Calculated properties

a-InGaZnO4 (low density, 5.24 g/cc), O atom (of a hydroxyl; neighbours Zn at 1.96 Å (which has 4 O), In at 2.13 Å (5 O); H at 0.966 Å; 0.97 Å from the defect) at interstitial H (charge +1; as a hydroxyl; nearest metals Zn at 2.5 Å, In at 2.7 Å, Ga at 3.2 Å, Ga at 3.4 Å and Zn at 3.5 Å), broadened by 1 eV, energy scale aligned to the experimental peak of ZnO by LAK with a full core hole on r2SCAN geometries (remark: not checked against measurements; a learned potential made the glass) => O K-edge XAS peak cross-section (1st of 4 peaks) 1.54 Mb, O K-edge XAS peak cross-section (peak 2 of 4) 0.68 Mb, peak absorption cross section σ_peak at the oxygen K edge (3rd peak out of 4) 0.47 Mb, O K-edge XAS peak cross-section (peak 4 of 4) 0.53 Mb
a-GaZnO (Ga:Zn = 5:1), O atom (neighbours Ga at 1.80 Å (which has 4 O), Zn at 1.92 Å (4 O), Ga at 1.93 Å (5 O)), quenched structure 6, no defects, broadening of 1 eV, energy axis shifted so the ZnO peak matches experiment by r2SCAN with a full core hole (remark: not checked against measurements; a learned potential made the glass) => O K-edge XAS peak cross-section (1st of 3 peaks) 0.99 Mb, O K-edge XAS peak cross-section (peak 2 of 3) 1.00 Mb, peak absorption cross section σ_peak at the oxygen K edge (3rd peak out of 3) 0.54 Mb
a-InZnO (In:Zn = 2:1), O atom (of a hydroxyl; neighbours Zn at 1.99 Å (which has 4 O), In at 2.30 Å (6 O), In at 2.46 Å (6 O); H at 0.983 Å; 0.98 Å from the defect) at interstitial H (charge +1; as a hydroxyl; nearest metals Zn at 2.4 Å, Zn at 2.6 Å, In at 2.7 Å, In at 2.9 Å and In at 2.9 Å), broadened by 1 eV, energy scale aligned to the experimental peak of ZnO by LAK with a full core hole on r2SCAN geometries (remark: not checked against measurements; a learned potential made the glass) => O K-edge XAS peak cross-section (1st of 4 peaks) 1.01 Mb, O K-edge XAS peak cross-section (peak 2 of 4) 1.14 Mb, peak absorption cross section σ_peak at the oxygen K edge (3rd peak out of 4) 0.86 Mb, O K-edge XAS peak cross-section (peak 4 of 4) 0.47 Mb
a-InGaO (In:Ga = 2:1), O atom (of a hydroxyl; neighbours Ga at 1.99 Å (which has 5 O), Ga at 2.01 Å (6 O), In at 2.31 Å (6 O); H at 1.022 Å; 1.02 Å from the defect) at interstitial H (charge +1; as a hydroxyl; nearest metals Ga at 2.4 Å, Ga at 2.4 Å, Ga at 2.4 Å, In at 2.8 Å and In at 2.9 Å), broadened by 1 eV, energy scale aligned to the experimental peak of ZnO by LAK with a full core hole on r2SCAN geometries (remark: not checked against measurements; a learned potential made the glass) => O K-edge XAS peak cross-section (1st of 3 peaks) 0.82 Mb, O K-edge XAS peak cross-section (peak 2 of 3) 1.09 Mb, peak absorption cross section σ_peak at the oxygen K edge (3rd peak out of 3) 1.09 Mb
amorphous indium gallium zinc oxide with an atomic ratio of In:Ga:Zn = 1:4:1, O atom (of a hydroxyl; neighbours Ga at 1.85 Å (which has 4 O), In at 2.11 Å (5 O); H at 1.020 Å; 1.02 Å from the defect) at interstitial H (charge +1; as a hydroxyl; nearest metals In at 2.4 Å, Ga at 2.5 Å, Ga at 2.6 Å, Ga at 2.8 Å and Ga at 3.0 Å), broadened by 1 eV, energy scale aligned to the experimental peak of ZnO by r2SCAN with a full core hole (remark: not checked against measurements; a learned potential made the glass) => O K-edge XAS peak cross-section (1st of 3 peaks) 0.97 Mb, O K-edge XAS peak cross-section (peak 2 of 3) 1.60 Mb, peak absorption cross section σ_peak at the oxygen K edge (3rd peak out of 3) 0.67 Mb
a-GaZnO (Ga:Zn = 1:5), O atom (of a hydroxyl; neighbours Zn at 1.92 Å (which has 4 O), Zn at 2.08 Å (5 O), Zn at 2.09 Å (4 O); H at 1.003 Å; 1.0 Å from the defect) at interstitial H (charge +1; as a hydroxyl; nearest metals Zn at 2.5 Å, Zn at 2.6 Å, Zn at 2.6 Å, Zn at 2.7 Å and Zn at 2.7 Å), broadened by 1 eV, energy scale aligned to the experimental peak of ZnO by r2SCAN with a full core hole (remark: not checked against measurements; a learned potential made the glass; includes a lasting rearrangement of the glass) => O K-edge XAS peak cross-section (1st of 4 peaks) 0.77 Mb, O K-edge XAS peak cross-section (peak 2 of 4) 1.52 Mb, peak absorption cross section σ_peak at the oxygen K edge (3rd peak out of 4) 0.55 Mb, O K-edge XAS peak cross-section (peak 4 of 4) 0.52 Mb
a-GaZnO (Ga:Zn = 1:1), O atom (neighbours Ga at 1.86 Å (which has 4 O), Ga at 1.90 Å (4 O), Zn at 1.93 Å (4 O)), quenched structure 7, no defects, broadening of 1 eV, energy axis shifted so the ZnO peak matches experiment by r2SCAN with a full core hole (remark: not checked against measurements; a learned potential made the glass) => O K-edge XAS peak cross-section (1st of 2 peaks) 1.48 Mb, O K-edge XAS peak cross-section (peak 2 of 2) 0.96 Mb